Task: estimate the HSE06 on r2SCAN geometries result for an O atom (bonded to 3 Ga and 1 Zn; 2.61 Å from the defect) at an O vacancy holding two H (charge +2; as one H on metal and a hydroxyl; the missing O was bonded to 1 In, 1 Ga and 2 Zn; nearest metals Zn at 1.9 Å, Zn at 2.0 Å, Ga at 2.2 Å, In at 2.4 Å and Ga at 3.5 Å) in amorphous phase of In-Ga-Zn-O with 1:4:1 cation stoichiometry (remark: such values missed their lab check; a learned potential made the glass; the structure isn't a minimum in HSE06).
Answer: ¹⁷O quadrupole coupling C_Q (eQV_zz/h) -4.01 MHz

Task: estimate the HSE06 on r2SCAN geometries result for an O atom (of a hydroxyl; neighbours Ga at 1.83 Å (which has 4 O), In at 2.19 Å (6 O); H at 0.974 Å; 0.97 Å from the defect) at interstitial H (charge -1; as a hydroxyl; nearest metals Ga at 2.5 Å, In at 2.7 Å, Ga at 2.8 Å, Ga at 3.0 Å and In at 3.1 Å) in a-InGaO (In:Ga = 1:2) (remark: such values missed their lab check; a learned potential made the glass; metals trap two of the electrons, and in HSE06 such forms are almost never as stable as charge +1; the sign means little, as η is near 1).
Answer: ¹⁷O quadrupole coupling C_Q (eQV_zz/h) -6.79 MHz and quadrupole asymmetry parameter η 0.94

Q: What does r²SCAN give for an O atom (bonded to 1 In and 2 Ga; to 2 Ga without the defect; 3.12 Å from the defect) at an O vacancy (charge +2; the missing O was bonded to 1 In and 2 Zn; nearest metals Zn at 2.0 Å, In at 2.0 Å, Zn at 2.1 Å, Ga at 3.5 Å and In at 3.7 Å) in amorphous phase of In-Ga-Zn-O with 1:2:1 cation stoichiometry (remark: such values missed their lab check; a learned potential made the glass; includes a lasting rearrangement of the glass)?
A: The ¹⁷O quadrupole coupling C_Q (eQV_zz/h) is 4.63 MHz and the quadrupole asymmetry parameter η is 0.30.

Q: What does HSE06 on r2SCAN geometries give for an O atom (bonded to 2 Ga and 1 Zn at 1.83 to 2.03 Å) in a-GaZnO (Ga:Zn = 2:1) (defect-free, quenched sample 4) (remark: such values missed their lab check; a learned potential made the glass; the sign means little, as η is near 1)?
A: The ¹⁷O quadrupole coupling C_Q (eQV_zz/h) is 3.96 MHz.

Q: What does r²SCAN give for an O atom (bonded to 3 Ga; 3.56 Å from the defect) at an O vacancy holding two H (charge +2; as one H on metal and a hydroxyl; the missing O was bonded to 3 Ga; nearest metals Ga at 1.8 Å, Ga at 1.8 Å, Ga at 2.5 Å, Ga at 3.3 Å and Ga at 3.4 Å) in a-GaZnO (Ga:Zn = 5:1) (remark: such values missed their lab check; a learned potential made the glass)?
A: The ¹⁷O quadrupole coupling C_Q (eQV_zz/h) is 4.36 MHz and the quadrupole asymmetry parameter η is 0.38.

Task: estimate the LAK on r2SCAN geometries result for an O atom (bonded to 3 In; to 4 In without the defect; 1.90 Å from the defect) at an O vacancy (charge +2; the missing O was bonded to 4 In; nearest metals In at 2.3 Å, In at 2.5 Å, In at 2.5 Å, In at 2.7 Å and In at 3.7 Å) in glassy In2O3 (remark: such values missed their lab check; a learned potential made the glass).
Answer: ¹⁷O quadrupole coupling C_Q (eQV_zz/h) 5.12 MHz

Q: What does r²SCAN give for an O atom (bonded to 1 Ga and 3 Zn at 1.86 to 2.05 Å) in amorphous In-Ga-Zn oxide (In:Ga:Zn = 1:1:4) (defect-free, quenched sample 5) (remark: such values missed their lab check; a learned potential made the glass)?
A: The ¹⁷O quadrupole coupling C_Q (eQV_zz/h) is -2.41 MHz and the quadrupole asymmetry parameter η is 0.36.

Q: What does HSE06 on r2SCAN geometries give for an O atom (bonded to 1 In and 2 Ga; 3.08 Å from the defect) at an O vacancy (charge +2; the missing O was bonded to 2 Ga and 1 Zn; nearest metals Ga at 1.8 Å, Zn at 1.9 Å, Ga at 2.7 Å, In at 3.1 Å and Zn at 3.1 Å) in amorphous phase of In-Ga-Zn-O with 1:3:6 cation stoichiometry (remark: such values missed their lab check; a learned potential made the glass)?
A: The ¹⁷O quadrupole coupling C_Q (eQV_zz/h) is 3.77 MHz.